Computed values

1. adsorbate-free Ru(0001), Br atom (bonded to Si) of intact adsorbed SiBr4, coverage 0.99 per nm²: RPBE ΔSCF on r²SCAN+rVV10 geometries (remark: not checked against measurements; at best metastable, as a reacted form is lower; a charge-transfer final state, so the main line may lie higher) ΔBE(Br 3d5/2) vs. Br bonded to Si in SiBr4(g) (adsorbate-free surface work function Φ added) -1.65 eV
2. monoclinic zirconium oxide, Cl-on-O substitution next to a Ga-on-Zr substitution, charge -1, spin 1/2, on the O site with 3 Zr at a mean 2.09 Å, about C1 symmetry, nucleus: Zr with 6 O at 2.12 to 2.29 Å and 1 Cl at 2.51 Å, with the most spin: DD-PBE0 on HSE06 geometries (remark: hardly checked against measurements for such a metal; this charge is never the stable one; much of the isotropic part may be the PAW potential's error; the isotropic part is numerically unsure by about 3 MHz; the orbital term is left out, and may be large; the isotropic part lacks core polarization) ⁹¹Zr isotropic hyperfine coupling constant 63.7 MHz
3. sublimation 1/2 Ag2(thd)2(PEt3)2(s) → AgC17H34O2P(g), molecular crystal, space group P-1, 2 formula units per primitive cell: PBE0-D4//rev-vdW-DF2 (remark: the same calculation in rev-vdW-DF2 missed its lab check on differences between like compounds) ΔH_sub(298 K) 130.6 kJ/mol
4. Si dangling bond with three O back-bonds near the nitrided SiO2/Si0.75Ge0.25(110) interface, with the Si0.75Ge0.25 strained to Si, 6.1 Å into the amorphous SiO2 from interface 1, total charge 0, reaction: Si• + H2O → Si-OH + H: r²SCAN+rVV10 (remark: one path at one site in one model; the bonds that change differ from those named; only one step of a longer route, starting from an intermediate; not checked against measurements) apparent activation energy relative to the separated neutral dangling bond and gas-phase H2O -0.15 eV